At the hybrid DFT (HSE06) level, a SrThCl6(10-10) slab (R-3, No. 148) (5.9 Å film) shows a calculated smallest direct gap of 5.881 eV. At the HSEsol level, a Ca2MoO5(1 0 0) slab (C2, No. 5) (12.9 Å film) shows a calculated smallest direct gap of 4.179 eV. According to hybrid DFT (HSE06), a potassium lanthanum sulfide(11-20) slab (R-3m, No. 166) (6.4 Å film) has a calculated smallest direct gap of 2.814 eV. According to DFT (PBEsol), Cs2BaCd2Te4 (C2/m, No. 12) has a calculated smallest direct gap of 1.478 eV. At the PBEsol+D3 level, a K2HgTe2(0 1 0) slab (C2/m, No. 12) (10.6 Å film) shows a calculated smallest direct gap of 1.676 eV. According to DFT (r2SCAN), a scandium(III) telluride(0 1 0) slab (Immm, No. 71) (8.7 Å film) has a calculated smallest direct gap of 1.008 eV. At the TM level, a vacancy-ordered double perovskite rubidium hafnium chloride(1 1 1) slab (Fm-3m, No. 225) (5.8 Å film) shows a calculated smallest direct gap of 4.411 eV. According to HSE06+D3, a sheet of CdAt2 (P-3m1) (2 layers) has a calculated smallest direct gap of 2.560 eV. According to DFT (LDA), a thin (001)-oriented layer of YAgS2 (about 12 Å thick (on the ordered crystal's own axes), with Te for the outermost S) has a calculated smallest direct gap of 1.572 eV. According to HSE06+D3(BJ), ZrBrCl (R3m, No. 160) has a calculated smallest direct gap of 1.994 eV and a hole mass (harmonic mean over directions) of 0.598 m_e. According to LAK, an ordered Ge0.5Si0.5O2(0 1 0) slab (Pc, No. 7) (21.2 Å film) has a calculated smallest direct gap of 3.500 eV. At the HSE12 level, a Cs2PtF4Cl2(1 0 0) slab (I4/mmm, No. 139) (3.5 Å film) shows a calculated smallest direct gap of 4.420 eV.